Computed values

According to DFT (r2SCAN), N3 Na1 Zr2 (C2/m, monoclinic) has a bulk modulus of 175 GPa.

At the DFT (PBEsol) level, NbInAl2 (I4/mmm) shows a bulk modulus of 124 GPa.

According to DFT (r2SCAN), Gd2 O10 Th2 U1 (C2/m, monoclinic) has a bulk modulus of 195 GPa.

At the r²SCAN+rVV10 level, 2H-AuAlO2 (P6_3/mmc, hexagonal) shows a bulk modulus of 201 GPa.

At the DFT (r2SCAN) level, Ge1 Ni2 Si1 (P2_1/m, monoclinic) shows a bulk modulus of 163 GPa.

At the r²SCAN+rVV10 level, Cr2 O8 Ti1 (C2/m, monoclinic) shows a bulk modulus of 33 GPa.

According to DFT (r2SCAN), As2 Na1 Sc4 Te3 (P6_3/mmc, hexagonal) has a bulk modulus of 57 GPa.

At the r²SCAN+rVV10 level, K2MgHfTe4 (P2/m) shows a bulk modulus of 34 GPa.

At the DFT (r2SCAN) level, Hf5 La1 N24 Sc18 (I4/mmm, tetragonal) shows a bulk modulus of 222 GPa.

According to DFT (r2SCAN), Co1 Fe1 P1 (Pnma, orthorhombic) has a bulk modulus of 192 GPa.

According to DFT (r2SCAN), La4 N39 Ti26 (P1, triclinic) has a bulk modulus of 158 GPa.

At the DFT (r2SCAN) level, Bi4 C6 Cs2 Ta2 Zr7 (R-3, rhombohedral) shows a bulk modulus of 46 GPa.